{"compound": "wurtzite GaAs", "space_group": "P63mc", "method": "PBE", "remark": "doubtful: it includes the strain energy of another functional's geometry", "energy difference ΔE with respect to the zincblende phase [meV atom⁻¹]": 12.46}
{"compound": "wurtzite SiC", "method": "SCAN", "energy difference ΔE with respect to the zincblende phase [meV atom⁻¹]": 4.83}
{"compound": "GaN", "space_group": "P6_3/mmc", "method": "WC", "energy difference ΔE with respect to the zincblende phase [meV atom⁻¹]": 569.7}
{"compound": "ZnSe", "space_group": "P6_3/mmc", "method": "PBE+D4", "energy difference ΔE with respect to the zincblende phase [meV atom⁻¹]": 256.8}
{"compound": "wurtzite InP", "space_group": "P6_3mc", "method": "AM05", "remark": "doubtful: it includes the strain energy of another functional's geometry", "energy difference ΔE with respect to the zincblende phase [meV atom⁻¹]": 5.28}
{"compound": "CdO", "space_group": "P4_2/mnm", "method": "PBE+D4", "energy difference ΔE with respect to the zincblende phase [meV atom⁻¹]": 20.27}
{"compound": "GaP", "space_group": "P-6m2", "method": "SCAN", "remark": "doubtful: it includes the strain energy of another functional's geometry", "energy difference ΔE with respect to the zincblende phase [meV atom⁻¹]": 618.5}
{"compound": "rock-salt CdS", "system": "initial space group Pmmn", "method": "LDA", "remark": "doubtful: it includes the strain energy of another functional's geometry", "energy difference ΔE with respect to the zincblende phase [meV atom⁻¹]": 69.11}
{"compound": "wurtzite BP", "method": "LDA", "remark": "doubtful: it includes the strain energy of another functional's geometry", "energy difference ΔE with respect to the zincblende phase [meV atom⁻¹]": 9.84}
{"compound": "NaCl-type BeS", "method": "PBE", "energy difference ΔE with respect to the zincblende phase [meV atom⁻¹]": 559.2}
{"compound": "BAs", "space_group": "P6_3/mmc", "method": "PET-MAD-S 1.6 (machine-learned potential)", "energy difference ΔE with respect to the zincblende phase [meV atom⁻¹]": 1200}
{"compound": "AlN", "space_group": "Fm-3m", "method": "PBE", "remark": "doubtful: it includes the strain energy of another functional's geometry", "energy difference ΔE with respect to the zincblende phase [meV atom⁻¹]": 148.3}
{"compound": "BeTe", "space_group": "Fm-3m", "method": "RPBE", "remark": "doubtful: it includes the strain energy of another functional's geometry", "energy difference ΔE with respect to the zincblende phase [meV atom⁻¹]": 489.3}